Q: What does r2SCAN+rVV10 give for C$_{12}$H$_{14}$O$_{2}$ (space group P-1, no. 2)?
A: The E_above_hull is 198 meV atom⁻¹, the energy of cohesion is 4.82 eV atom⁻¹ and the calculated density is 1.41 g/cc.

Q: What does HSE06 give for NbCaF$_{6}$ (space group P-1, no. 2)?
A: The calculated minimum direct energy gap is 2.35 eV.

Task: estimate the HSE06 result for AlRb$_{2}$CsF$_{6}$ (space group R-3m, no. 166).
Answer: calculated band gap 7.65 eV

Task: estimate the r2SCAN+rVV10 result for ScCe$_{2}$Rb$_{2}$S$_{6}$ (space group C2/m, no. 12).
Answer: absolute value of eQV_zz/h at the scandium nucleus 3.64 MHz and highest Sc NQR frequency 0.736 MHz

Task: estimate the r2SCAN result for AuCu$_{6}$Rh (space group P4/mmm, no. 123).
Answer: (ρλ)_max (worst transport axis) 11.4 ×10⁻¹⁶ Ω m²

Q: What does r2SCAN give for Zn (space group R-3m, no. 166)?
A: The mean net atomic charge of Zn from Bader analysis is 0.00 e.

Task: estimate the r2SCAN result for Co$_{3}$Zr$_{2}$Mg (space group P4/mmm, no. 123).
Answer: maximum spin moment within an atomic sphere 1.54 μ_B

Q: What does r2SCAN give for CoBi$_{4}$S$_{7}$ (space group C2/m, no. 12)?
A: The E_above_hull is 47 meV atom⁻¹, the energy of cohesion is 3.27 eV atom⁻¹, the calculated density is 6.37 g/cc and the energy of formation including the spin-orbit interaction is -0.288 eV atom⁻¹.